Calculations on the point defect Ca_Mg in sellaite (MgF₂) with DD-RSH-CAM (remark: this charge state isn't settled) yield a closest calcium–fluorine distance, charge state +1 of 2.11 Å, a calcium displacement from the lattice site in the +1 charge state of 0.32 Å, a closest calcium–fluorine distance, charge state 0 of 2.17 Å and a calcium displacement from the lattice site in the 0 charge state of 0.00 Å.